HSEsol run on Pd5 Sc1 Te1 [P4/mmm, no. 123] finished: density of states N(E) averaged over approximately EF ± 0.4 eV = 0.242 states/eV per atom
r²SCAN run on YRuIn3 [Pm-3m], neutral In interstitial, 30-atom cell finished: density of states N(E) averaged over approximately EF ± 0.4 eV = 0.363 states/eV per atom
DFT-LDA run on Nb2 Ni1 S6 [C2/m, no. 12] finished: density of states N(E) averaged over approximately EF ± 0.4 eV = 0.214 states/eV per atom
HSE run on Ag3 La4 Pd1 [Pmm2, no. 25], neutral Ag monovacancy (V_Ag) (site 1 of 3), 32 atoms per supercell finished: density of states N(E) averaged over approximately EF ± 0.4 eV = 0.801 states/eV per atom
GGA-PBEsol run on L10 FeNi [P4/mmm, no. 123] finished: density of states N(E) averaged over approximately EF ± 0.4 eV = 0.835 states/eV per atom, spin polarization ratio near the Fermi energy = -23.79 %, maximum spin magnetic moment on a single atom = 2.531 μ_B, magnetocrystalline anisotropy energy E_MCA (positive favors an easy axis) = 0.040 meV atom⁻¹, magnetocrystalline anisotropy constant K (K > 0 for an easy axis) = 0.589 MJ/m³, orbital contribution to the magnetic moment of the most magnetic element = 0.052 μ_B [lab value: Fe0.5Ni0.5 (alloy, Fm-3m): ordered moment 2.6 μB (for Fe, neutron diffraction and magnetometry); FeNi (L1_0, P4/mmm): magnetic anisotropy constant 1.3 MJ/m³ (uniaxial Ku, partially ordered, order parameter 0.4)]
optB88-vdW run on Mg1 Rh1 Zr1 [Pnma, no. 62], Cu on the Rh site (Cu_Rh), site fraction 1/8 finished: density of states N(E) averaged over approximately EF ± 0.4 eV = 0.615 states/eV per atom
r²SCAN run on Fe4 Ga1 Sc1 [F-43m, no. 216], neutral Fe monovacancy (V_Fe), 24 atoms per supercell finished: density of states N(E) averaged over approximately EF ± 0.4 eV = 0.743 states/eV per atom, spin polarization ratio near the Fermi energy = -35.82 %, total magnetization of the cell = 34.47 μ_B, maximum spin magnetic moment on a single atom = 2.711 μ_B
GGA-PBEsol run on Ca1 P1 Pt3 [Pm, no. 6], neutral Pt monovacancy (V_Pt) (9-fold site), 30 atoms per supercell finished: density of states N(E) averaged over approximately EF ± 0.4 eV = 0.434 states/eV per atom
vdW-DF-cx run on Ca3 La5 Se8 [R-3m, no. 166], neutral antisite Ca on the Se sublattice (Ca_Se) (next to 3 Ca and 3 La), 32 atoms per supercell finished: density of states N(E) averaged over approximately EF ± 0.4 eV = 0.514 states/eV per atom
DFT-LDA run on Ta3AlC2 [P63/mmc], Hg substituting for Al, 25% Hg finished: density of states N(E) averaged over approximately EF ± 0.4 eV = 0.310 states/eV per atom
r²SCAN-L run on Al16 Ir7 Ti6 [Fm-3m, no. 225] (remark: doubtful) finished: density of states N(E) averaged over approximately EF ± 0.4 eV = 0.518 states/eV per atom
HISS run on Ti4NbCN4 [R3m] finished: density of states N(E) averaged over approximately EF ± 0.4 eV = 0.286 states/eV per atom